Calculated properties

| Formula | Symmetry | Case | Method | Result | experiment |
|---|---|---|---|---|---|
| CaVF5 | C2/c | - | PBE+U | largest atomic spin magnetic moment 1.900 μ_B | - |
| barium manganite | P63mc | - | PBE | largest atomic spin magnetic moment 2.813 μ_B | BaMnO3 (hexagonal, P63/mmc): ordered moment = 3 μB (for Mn, 1.8 K) |
| CsMnP3O9 | P-6c2 | - | r2SCAN | largest atomic spin magnetic moment 4.610 μ_B | - |
| Ba2CoGaF9 | P21 | - | r2SCAN | largest atomic spin magnetic moment 2.750 μ_B | - |
| CoCrS2Br2 | - | 2D sheet, under an in-plane biaxial strain of +1% | PBE | largest atomic spin magnetic moment 2.672 μ_B; energy difference ΔE with respect to the unstrained lattice 1.609 meV atom⁻¹; avg. in-plane σ2D (tension > 0) 1.062 N/m | - |
| Rb2Cu3VF10 | C2/m | - | r2SCAN | largest atomic spin magnetic moment 1.870 μ_B | - |
| europium hexaboride | Pm-3m | - | revPBE | largest atomic spin magnetic moment 6.581 μ_B | - |
| Gd2Au2Cu4As5 | I4/mmm | - | PBE+U | largest atomic spin magnetic moment 6.910 μ_B | - |
| LiLa2FeO6 | R-3 | +2.4% biaxial strain in the (0001) plane | WC+U | largest atomic spin magnetic moment 2.727 μ_B | - |
| Sr2CoSn2O7 | P-421m | - | PBE+U | largest atomic spin magnetic moment 2.670 μ_B | - |
| GdYBr6 | - | 2D sheet, under an in-plane biaxial strain of -0.5% | PBE | largest atomic spin magnetic moment 6.767 μ_B; energy difference ΔE with respect to the unstrained lattice 0.244 meV atom⁻¹; avg. in-plane σ2D (tension > 0) -0.103 N/m | - |
| lithium manganese arsenate | I-4 | - | PBE | largest atomic spin magnetic moment 4.423 μ_B | - |
| Cs3MgNi2F9 | P63/mmc | - | PBE+U | largest atomic spin magnetic moment 1.840 μ_B | - |
| NiZrF6 | Fm-3m | - | PW91 | largest atomic spin magnetic moment 1.750 μ_B | - |
| La2Cu2V3O10 | I4/mmm | - | PBE+U | largest atomic spin magnetic moment 1.090 μ_B | - |
| chromium mononitride | I4/mmm | - | LDA | largest atomic spin magnetic moment 1.690 μ_B | CrN (phase not stated): ordered moment = 2.36 μB (for Cr, 4.2 K, low-temperature distorted phase, neutron diffraction) |